Calculations on Cl solute at the Σ5 (210)[001] STGB in bcc Mo (1.13 solute atoms per nm²) with r2SCAN meta-GGA (remark: this method missed its lab check) yield a segregation energy at the most stable site, relative to the most stable site in bulk Mo (negative = bound) of -2.71 eV.
Calculations on a surface Al atom (bonded to 9 Al, and to Si of the adsorbate; 0.2 Å above the adsorbate-free surface's top heavy atom) beside intact adsorbed SiH2Cl2 on clean Al(111) surface (coverage 0.91 per nm²) with r2SCAN+rVV10 (remark: partly dissociated, with a bond stretched by over 18%; at best metastable, as a reacted form is lower) yield a shortest Al–Al bond of 2.81 Å, a largest bond length d(Al–Al) of 2.96 Å and a bond length between surface Al and adsorbate Si of 2.52 Å.
With r2SCAN meta-GGA, we obtain for a Zn atom (neighbours O at 1.91, 1.91, 1.93 and 2.09 Å; nearest metal Zn at 2.87 Å; 2.53 Å from the defect) at interstitial H (charge 0; as H on metal; nearest metals Zn at 1.8 Å, In at 2.4 Å, Zn at 2.5 Å, In at 2.9 Å and Ga at 3.2 Å) in amorphous InGaZnO4 of low density (5.53 g/cm³) (remark: a learned potential made the glass; this form is never the stable one in HSE06) a s-channel spin population in the atom's projector augmented-wave sphere of -0.002 electrons, a p-orbital spin population in the atom's PAW sphere of -0.002 electrons and a n<sub>d</sub>↑ − n<sub>d</sub>↓ in the atom's PAW sphere of 0.002 electrons.
Calculations on wurtzite-type Al<sub>0.67</sub>Sc<sub>0.33</sub>N with magnesium substituted on 4.17% and titanium on 4.17% of the cation sites (stress-free, one quasi-random Al28Sc16Ti2Mg2N48 cell, single domain) with r2SCAN+rVV10 yield an e33 (clamped-ion) of -0.52 C/m2, an ion-relaxation contribution to e33 of 3.23 C/m2 and an elastic constant C33 without internal-strain relaxation of 350 GPa.
Calculations on the rupture of the Si–N linkage upon H<sub>2</sub>PO<sub>4</sub>⁻ attack on SiF<sub>3</sub>–NHSiH<sub>3</sub> (a molecular model of silicon nitride) in aqueous media (3 further explicit waters, etchant at 1 mol/L, associative path) with B3LYP-D4/C-PCM (remark: this method missed its lab check; ωB97M-V's Si-N barriers are far below those from measured etch rates) yield a Gibbs free energy increase at 25 °C between the two points that define the ωB97M-V barrier of 31.4 kJ mol⁻¹.
Calculations on a Zn atom (bonded to 3 O; to 4 O without the defect; 1.52 Å from the defect) at an O vacancy (charge 0; the missing O was bonded to 1 Ga and 3 Zn; nearest metals Zn at 1.5 Å, Ga at 1.6 Å, Zn at 2.2 Å, Zn at 2.6 Å and Zn at 2.8 Å) in amorphous In-Ga-Zn-O (In:Ga:Zn = 1:1:4) with r2SCAN meta-GGA (remark: not checked against measurements; a learned potential made the glass; includes a lasting rearrangement of the glass; with the core hole its sign may differ) yield an initial-state Zn 1s core-level binding energy shift relative to the Zn average in the defect-free film of 0.61 eV and a change in the atom's initial-state Zn 1s binding energy on introducing the defect of 0.66 eV.
Calculations on oxygen vacancy in amorphous indium–gallium–zinc oxide (In:Ga:Zn atomic ratio 1:2:1) (171-atom sample no. 4) with HSE06 + transition-state theory with r2SCAN prefactors (remark: a learned potential made the glass; not checked against measurements; corrected for the glass's own relaxation) yield a log10 of the defect diffusivity in cm²/s, charge +2, 100 °C of -27.2, a log10 of the defect diffusivity in cm²/s, charge +2, 200 °C of -21.8, a log10 of the defect diffusivity in cm²/s, charge +2, 300 °C of -18.2 and a log10 of the defect diffusivity in cm²/s, charge +2, 400 °C of -15.7.
Calculations on the reaction OH(surface) + 1/2 Br2(g) → Br(surface) + 1/2 O2(g) + 1/2 H2(g) on Al<sub>2</sub>O<sub>3</sub> (amorphous, OH-terminated, rearranged) with Br substituted for OH at an areal density of 0.9 nm⁻² (1.11 nm² cell) with RPBE//r2SCAN+rVV10 (remark: not checked against measurements; one patch of a glass that a learned potential made) yield a mean energy of reaction for building up this coverage from zero of 1.63 eV.